First-principles data

Compound & System & Method & Remark & Result \\
\hline
the reaction Ni(CH2CHCH2)2(g) + 17/2 O2(g) → Ni(s) + 6 CO2(g) + 5 H2O(g) & - & rev-vdW-DF2 & this method missed its lab check, putting depositions too far uphill & ΔE$_{rxn}$ (electronic) -36.64 eV; free energy change of the reaction at 200 °C, 1 bar of each gas -37.09 eV; free energy change of the reaction at 300 °C, 1 bar of each gas -37.24 eV; free energy change of the reaction at 400 °C, 1 bar of each gas -37.39 eV \\
(111)-oriented CaTiO$_{3}$/CaHfO$_{3}$ perovskite superlattice & 2 and 2 cation planes in turn, stress-free, space group Pc, pseudocubic axes a ≤ b ≤ c & DFT-LDA & not checked against measurements & average a-axis polar displacement of titanium atoms 0.018 Å; mean Ti polar displacement ⟨u$_{b}$⟩ 0.007 Å; average Ti polar off-centering along c 0.007 Å; formal-charge ionic polarization 0.4 μC cm⁻² \\
one Ar atom on free-standing monolayer 1H-WS2 with a vacancy of one W and three of its S neighbours (cut from the upper face) & in its well within the opening & r2SCAN+rVV10 & the defect has reconstructed, with an atom moved to another site & aperture widening (mean in-plane retreat of the nearest S atoms from the guest) 0.00 Å; maximum displacement magnitude u$_{max}$ among sheet atoms 0.01 Å; M$_{tot}$ (spin) 0.00 μB \\
gas-phase exchange PtH(CH$_{3}$)(cod) + SiH$_{4}$ = PtH$_{2}$(cod) + SiH$_{3}$CH$_{3}$ & cod: 1,5-cyclooctadiene & r2SCAN-D4//ωB97X-D3(BJ) & not checked against measurements & H(TS) − ΣH(isolated starting reactants) at 298 K for step 1 of 2 on the singlet path 40.5 kJ mol⁻¹ \\
a-In-Zn-O (cation ratio In:Zn = 1:3) & Zn atom (bonded to 5 O; 3.67 Å from the defect) at interstitial H (charge -1; as H on metal; nearest metals Zn at 1.6 Å, Zn at 1.9 Å, In at 2.2 Å, Zn at 3.0 Å and Zn at 3.1 Å) & HSE06 on r2SCAN geometries & such values missed their lab check; a learned potential made the glass; usually not the lowest form at this charge & ⁶⁷Zn quadrupole coupling C_Q (eQV_zz/h) 10.8 MHz \\
Ti-for-Al substitution at the Σ5 (210)[001] symmetric tilt grain boundary in NiAl of CsCl type & one solute atom per 0.73 nm² & RPBE & not checked against measurements & min E$_{seg}$ vs. substitutional solute in bulk NiAl (E$_{seg}$ < 0: segregation favored) -0.56 eV \\
a-SiO$_{2}$ (4.1 F/nm²) & etch step (*O)2SiF2 + CHF3(g) → (*O)SiF3 + *OCHF2 (CHF3 breaking the Si-O back bond; once the site has reacted with 1 HF), at the Si that starts bonded to F at 1.56, F at 1.57, O at 1.60 and O at 1.60 Å, whose 1.60 Å bond breaks, 1.45 nm² cell & HSE06-D3(BJ)//r2SCAN+rVV10 with a ωB97M-V cluster correction & not checked against measurements; one patch of a glass that a learned potential made; one site of one small amorphous model; the surface is metastable, as it has a lower form & pre-reaction adsorption energy (negative = favorable) -0.29 eV; energy of the product state with respect to the non-interacting reactants -0.33 eV \\
monoclinic zirconia & Sc$_{\mathrm{Zr}}$–V$_{\mathrm{O}}$ pair, charge +1, on the O site with 3 Zr at 2.05 to 2.16 Å, atom: O with 2 Zr at 2.01 to 2.12 Å and 1 Sc at 2.14 Å, 2.1 Å from the defect & PBEsol ΔSCF on r2SCAN geometries & such values missed their lab check & O 1s XPS chemical shift vs. the equivalent site in the defect-free crystal 0.19 eV; ΔE$_{B}$(O 1s) relative to the perfect-crystal O site average -0.04 eV \\
neutral Si–O bond hydrolysis in Si(OSiH$_{3}$)(OH)$_{2}$–OH (SiO$_{2}$ cluster model) in water & 3 further explicit waters, in pure water, an alternative to the lowest path found, associative path & LC-ωPBE-D3(BJ)/SMD//B3LYP-D4 & this method missed its lab check & overall free-energy barrier ΔG‡ (25 °C, largest climb from the reactants or any earlier minimum) 83.9 kJ mol⁻¹ \\
adsorbed SiHCl$_{2}$ on tetragonal MoSi$_{2}$(112) (Si termination, 14.5 F/nm² preadsorbed) & 1.24 nm² cell & rev-vdW-DF2 & this method missed its lab check on clean surfaces; the surface itself rearranges; the layer rearranges into a higher form than its reference, and a lower one may exist; an adsorbed state may be short-lived; the layer has a lower arrangement that the search missed; may include a further rebuilding of the surface & formation energy w.r.t. HCl(g) + SiH$_{4}$(g) + H$_{2}$(g) -1.37 eV; E$_{ads}$ − E$_{ads}$(clean surface), positive if weaker 1.24 eV \\
gas-phase formation of PtH(CH$_{2}$CHCH$_{2}$) and AlH$_{2}$(CH$_{2}$CHCH$_{2}$) from Pt(CH$_{2}$CHCH$_{2}$)$_{2}$ and AlH$_{3}$ via ligand exchange & - & ωB97M-V//ωB97X-D3(BJ) & - & ratio of the Eckart tunneling-corrected to the uncorrected rate constant for the highest TS at 100 °C 1; ratio of the Eckart tunneling-corrected to the uncorrected rate constant for the highest TS at 200 °C 1; ratio of the Eckart tunneling-corrected to the uncorrected rate constant for the highest TS at 300 °C 1; ratio of the Eckart tunneling-corrected to the uncorrected rate constant for the highest TS at 400 °C 1 \\
hexagonal lanthanum oxide & Hf$_{\mathrm{La}}$–Sr$_{\mathrm{La}}$ pair, in its lowest form at each charge & r2SCAN meta-GGA & depends on the cell's size; not checked against measurements & dε(-1/-2)/dP, referenced to the VBM 18 meV/GPa; pressure coefficient of E$_{C}$ − ε(-1/-2) -16 meV/GPa \\